Simulation summary

At the r2SCAN+rVV10 level, tin(II) sulfide (SnS) (C2) shows a magnetization M of 0.0 μB per atom.

At the r2SCAN meta-GGA level, YAlSe (P4/nmm) shows a magnetization M of 0.0 μB per atom.

At the r2SCANh level, GaAl3P2S3 (P21) shows a magnetization M of 0.0 μB per atom.

According to r2SCAN meta-GGA, BeS2 (Pa-3) has a magnetization M of 0.0 μB per atom.

At the HSE06 hybrid DFT level, K2InHf2O2N3 (R-3m) shows a magnetization M of 0.0 μB per atom.

According to r2SCAN meta-GGA, ZnP2N4 (I-42d) has a magnetization M of 0.0 μB per atom.

According to r2SCAN+rVV10, CsK2P (P63mc) has a magnetization M of 0.0 μB per atom.

At the r2SCAN meta-GGA level, GaHfNbO6 (I-4) shows a magnetization M of 0.0 μB per atom.

According to r2SCAN meta-GGA, Zn3BeS4 (Pmn21) has a magnetization M of 0.0 μB per atom.

At the r2SCAN meta-GGA level, CaCd2P2 (P-3m1) shows a magnetization M of 0.0 μB per atom.

At the r2SCANh level, CsBa2Pd2Si15 (F-43m) shows a magnetization M of 0.0 μB per atom.

According to r2SCAN meta-GGA, Ta5Sb4 (I4/m) has a magnetization M of 0.0 μB per atom.

At the r2SCAN meta-GGA level, TaMo8Fe (P4mm) (remark: the magnetic order is undecided) shows a magnetization M of 0.2 μB per atom.

At the rev-vdW-DF2 level, Li2TiS3 (C2/m) shows a magnetization M of 0.0 μB per atom.

According to r2SCAN+rVV10, YSc2Au3Sb4 (I-42d) has a magnetization M of 0.0 μB per atom.

According to HSE06 hybrid DFT, Zn2PN3 (Cmc21) has a magnetization M of 0.0 μB per atom.

At the r2SCAN meta-GGA level, LaZnAl3 (I4mm) shows a magnetization M of 0.0 μB per atom.

According to r2SCAN meta-GGA, HfTaSi (Ima2) has a magnetization M of 0.0 μB per atom.

At the r2SCAN+rVV10 level, BaBi3 (C2/m) shows a magnetization M of 0.0 μB per atom.

According to r2SCAN meta-GGA, La2Pd3Si5 (Ibam) has a magnetization M of 0.0 μB per atom.

According to r2SCAN meta-GGA, SnP (P-3m1) has a magnetization M of 0.0 μB per atom.

According to r2SCAN meta-GGA, Hf4ZrAl3C7 (P3m1) has a magnetization M of 0.0 μB per atom.

According to r2SCAN meta-GGA, Bi2TeSe2 (P-3m1) has a magnetization M of 0.0 μB per atom.

According to rev-vdW-DF2, Sr3La3Bi2Se4 (P-3m1) has a magnetization M of 0.0 μB per atom.

At the HSE06+D3 level, SrBi2Te4 (R-3m) shows a magnetization M of 0.0 μB per atom.

According to r2SCAN meta-GGA, CsLuW2O8 (P-3m1) has a magnetization M of 0.0 μB per atom.

At the r2SCAN meta-GGA level, Mn3FeCrS5 (P3m1) shows a magnetization M of 0.0 μB per atom.

According to r2SCAN+rVV10, AsPo2 (P21/c) has a magnetization M of 0.0 μB per atom.

At the r2SCAN+rVV10 level, Zn3InPSe3 (R3m) shows a magnetization M of 0.0 μB per atom.

According to r2SCAN meta-GGA, Dy6CdTiO12 (Cm) (remark: 4f moments left out) has a magnetization M of 0.0 μB per atom.

At the r2SCAN meta-GGA level, Mg2Hf3N4 (R-3m) shows a magnetization M of 0.0 μB per atom.

At the r2SCAN+rVV10 level, InSbSi2Se6 (P-31c) shows a magnetization M of 0.0 μB per atom.